Within HSE06, triclinic V2Ca3Si3O12 [#2] is found to have a calculated band gap of 3.01 eV.